First-principles data

Q: What does rev-vdW-DF2 give for an adlayer of ZrCp on Al-terminated D023-ZrAl3(110) (2.45 nm² cell) (remark: not checked against measurements)?
A: The E_form per adsorbate (mean, 3.7 nm⁻², reference states Zr(s), CH4(g), H2(g)) is 3.83 eV and the E_form per adsorbate (mean, 4.1 nm⁻², reference states Zr(s), CH4(g), H2(g)) is 4.02 eV.

Task: estimate the r2SCAN+rVV10//rev-vdW-DF2 result for an overlayer of NH2 on Al-terminated Ni2Al3(10-11) (1.21 nm² cell) (remark: not checked against measurements; the surface itself rearranges; at best metastable in rev-vdW-DF2).
Answer: integral formation energy per adsorbate at 14.9 nm⁻², NH3(g)/H2(g) references -0.38 eV

Task: estimate the rev-vdW-DF2 result for layer of N adatoms on the (100) surface of Rh (1.16 nm² cell) (remark: the surface itself rearranges; at best metastable in rev-vdW-DF2; may be far too high, as forms that rebuild the surface were set aside).
Answer: average formation energy per adsorbate with respect to N2 gas, 15.5 adsorbates/nm² 0.50 eV

Q: What does r2SCAN+rVV10//rev-vdW-DF2 give for an adlayer of Cp on Al/Cu-terminated θ-CuAl2(101) (1.41 nm² cell) (remark: not checked against measurements)?
A: The integral formation energy per adsorbate at 0.7 nm⁻², CH4(g)/H2(g) references is 5.76 eV, the integral formation energy per adsorbate at 1.4 nm⁻², CH4(g)/H2(g) references is 5.81 eV, the integral formation energy per adsorbate at 2.1 nm⁻², CH4(g)/H2(g) references is 5.85 eV, the integral formation energy per adsorbate at 2.8 nm⁻², CH4(g)/H2(g) references is 5.89 eV, the integral formation energy per adsorbate at 3.6 nm⁻², CH4(g)/H2(g) references is 6.07 eV and the integral formation energy per adsorbate at 4.3 nm⁻², CH4(g)/H2(g) references is 6.21 eV.